formula; space group; system; theory; result
ordered Ta₀.₂₅Nb₀.₇₅N; Pmm2, no. 25; -; DFT (PBE); distance from Ta to its farthest first-shell neighbor 2.247 Å
ordered LuTa₀.₅Nb₀.₅O₄; Immm, no. 71; [001] axis strained uniaxially by -1.2%; DFT (r2SCAN); "distance from Ta to its farthest first-shell neighbor 2.034 Å; mean strain normal to the load axis 0.127 %"